{"compound": "bare (-111) surface of monoclinic HfO2", "system": "surface O atom (bonded to 3 Hf, and to S of the adsorbate; 0.2 Å below the adsorbate-free surface's top heavy atom) beside reacted SF4 (split into F3S (on Hf and O) and F (on Hf)), surface coverage 0.76 nm⁻²", "method": "r²SCAN+rVV10", "remark": "other products may be lower", "shortest bond length O-Hf [Å]": 2.28, "longest bond length O-Hf [Å]": 2.71, "bond length O-S (to the adsorbate) [Å]": 1.53}